Computed values

Task: estimate the hybrid DFT (HSE06) result for the Al$_\text{Hf}$-Ta$_\text{Hf}$ complex in baddeleyite-type hafnium oxide (charge +1, spin 1/2, about C1 symmetry, nucleus: Ta with 7 O at 1.95 to 2.24 Å, part of the defect, 4.04 Å from the atom with the most spin) (remark: a lower, rearranged state exists).
Answer: net spin on the atom (in its Voronoi cell) 0.000 electrons

Q: What does hybrid DFT (HSE06) give for the Ti$_\text{Al}$-Zr$_\text{Al}$ complex in 2H-aluminum nitride (charge 0, spin 1, about Cs symmetry, nucleus: Ti with 4 N at 1.99 to 2.10 Å, part of the defect and with the most spin) (remark: the ground state is unsure)?
A: The net spin on the atom (in its Voronoi cell) is 1.097 electrons, the net s spin on the atom (in its PAW sphere) is 0.009 electrons, the net p spin on the atom (in its PAW sphere) is 0.029 electrons and the net d spin on the atom (in its PAW sphere) is 0.935 electrons.

Q: What does r2SCAN on HSE06 geometries give for a defect pair of Sc at the Si position and vanadium at the Si position in 4H-silicon carbide (4H polytype, charge +1, spin 1/2, on the quasi-cubic site of Si and the quasi-cubic site of Si, about C1 symmetry, nucleus: Si with 4 C at 1.86 to 1.88 Å, 1.86 Å from the atom with the most spin, mean of 2 alike)?
A: The net spin on the atom (in its Voronoi cell) is 0.001 electrons.

Q: What does r2SCAN on HSE06 geometries give for Ga on Ge's site next to a vacancy of Ge in diamond-cubic Ge (space group Fd-3m) (at the measured lattice, charge 0, spin 1/2, about Cs symmetry, nucleus: Ge with 3 Ge at 2.47 to 2.48 Å, with the most spin) (remark: sensitive to the k-mesh)?
A: The net spin on the atom (in its Voronoi cell) is 0.358 electrons.

Q: What does hybrid DFT (HSE06) give for Hf on Si's site next to P on Si's site in β-Si3N4 (space group P63/m) (charge 0, spin 1/2, about C1 symmetry, nucleus: Hf with 5 N at 1.99 to 2.71 Å, part of the defect and with the most spin) (remark: this charge is never the stable one)?
A: The net spin on the atom (in its Voronoi cell) is 0.375 electrons, the net s spin on the atom (in its PAW sphere) is 0.004 electrons, the net p spin on the atom (in its PAW sphere) is 0.009 electrons and the net d spin on the atom (in its PAW sphere) is 0.288 electrons.

Task: estimate the DD-PBE0 on HSE06 geometries result for Hg$_\text{Si}$ in zinc-blende SiGe (space group F-43m) (an ordered alloy, charge 0, spin 1, about C3v symmetry, nucleus: Ge with 3 Si at 2.37 Å and 1 Hg at 2.49 Å, 4.23 Å from the atom with the most spin) (remark: the ground state is unsure).
Answer: net spin on the atom (in its Voronoi cell) 0.012 electrons

Q: What does hybrid DFT (HSE06) give for the Al$_\text{Sn}$-Ga$_\text{Sn}$ complex in cassiterite (tin dioxide) (charge -1, spin 1/2, about Cs symmetry, nucleus: Sn with 6 O at 2.05 to 2.09 Å, 4.79 Å from the atom with the most spin, mean of 2 alike)?
A: The net spin on the atom (in its Voronoi cell) is 0.000 electrons.

Q: What does DD-PBE0 on HSE06 geometries give for Au$_\text{i}$ in wurtzite gallium nitride (charge 0, spin 1/2, about C1 symmetry, nucleus: Au with 2 N at 1.99 to 2.04 Å and 5 Ga at 2.29 to 2.69 Å, part of the defect, 2.29 Å from the atom with the most spin)?
A: The net spin on the atom (in its Voronoi cell) is 0.013 electrons.